Calculated properties

## MoSi2 growth on Si-terminated h-MoSi2(10-11) by thermal ALD with sequential MoCl5 and SiH3CH3 pulses, doses: 10 Pa for 2 s then 100 Pa for 10 s, with 5 s purges
a mean-field microkinetic model on RPBE//rev-vdW-DF2 (worse than guessing on published processes) results
remark: this model missed its lab check; some by-products' volatility is assumed; saturation is unsure, as dense layers rebuild the surface; etching; that may be false, as this functional puts deposition too far uphill
net Mo deposition per ALD cycle at 300 °C: -0.19 atoms/nm²
net Si deposition per ALD cycle at 300 °C: -0.38 atoms/nm²

## thermal ALD of molybdenum films on Mo(111) by sequential exposures to Mo(N(CH3)2)4 and O2, doses: 10 Pa for 2 s then 100 Pa for 10 s, with 5 s purges
a mean-field microkinetic model on RPBE//rev-vdW-DF2 (worse than guessing on published processes) results
remark: this model missed its lab check; the growth of metal is probably false, as such processes give oxides; the model has no sink for the precursor's carbon, so any that stays limits growth; saturation is unsure, as dense layers rebuild the surface; etching, with solid Mo4O11 favoured; that may be false, as this functional puts deposition too far uphill; etching may be this functional's error
net Mo deposition per ALD cycle at 400 °C: -7.5 atoms/nm²